{"formula": "Ge3Si", "sg": "R3m", "case": "P_Ge (next to 1 Ge and 3 Si), 1-in-21 replacement", "xc": "DFT-PBEsol", "calculated largest energy gap near the Fermi level [eV]": 0.249, "calculated HOMO-LUMO gap [eV]": 0.000}
{"formula": "InGaS2", "sg": "P-6m2", "case": "neutral In-on-Ga antisite, 32-atom cell", "xc": "PBE+D3(BJ)", "calculated largest energy gap near the Fermi level [eV]": 1.057, "calculated HOMO-LUMO gap [eV]": 1.057}
{"formula": "intermetallic Co2AgCu", "sg": "Cm", "xc": "DFT-PBEsol", "minimum interatomic distance [Å]": 2.429}
{"formula": "Cd2SSe", "sg": "P4/mmm", "xc": "PET-OMAD-S (machine-learned potential)", "atomic volume [Å^3/atom]": 21.1}
{"formula": "TaPO", "sg": "P21/c", "case": "(010) surface, 11.4 Å film", "xc": "DFT-PBE", "mean distance to the closest neighbouring atom [Å]": 2.076, "z_max − z_min of the slab's atomic positions [Å]": 9.868, "minimum interatomic distance [Å]": 1.866}
{"formula": "In2NAs", "sg": "P3m1", "case": "(11-20) surface, 7.7 Å film", "xc": "PBE+D3(BJ)", "ionization potential (IP) [eV]": 4.88}
{"formula": "Mg3Zn2CdTe6", "sg": "P31m", "xc": "MACE-MPA-0 (machine-learned potential)", "atomic volume [Å^3/atom]": 33.4}
{"formula": "wurtzite silver monobromide", "case": "Te_Br, 1-in-24 replacement", "xc": "r2SCAN+D4", "total spin moment per cell [μB]": 1, "maximum local spin moment [μB]": 0.186}
{"formula": "sodium iron arsenide(100) slab", "sg": "P4/nmm", "case": "7.9 Å slab", "xc": "DFT-PBE", "mean distance to the closest neighbouring atom [Å]": 2.524, "z_max − z_min of the slab's atomic positions [Å]": 6.785, "minimum interatomic distance [Å]": 2.311}
{"formula": "indium silver oxide InAg3O2", "sg": "Pmma", "xc": "SevenNet-0 (machine-learned potential)", "remark": "doubtful: it relaxed to a cell whose proportions differ from the given one's by over 8%", "atomic volume [Å^3/atom]": 19.2}
{"formula": "WMoSeTe3", "sg": "P3m1", "xc": "DFT-PBE", "calculated largest energy gap near the Fermi level [eV]": 0.580, "calculated HOMO-LUMO gap [eV]": 0.580}
{"formula": "indium aluminum gallium selenide In3AlGa2Se6", "case": "nanosheet", "xc": "DFT-r2SCAN", "remark": "doubtful", "ionization potential (IP) [eV]": 6.38}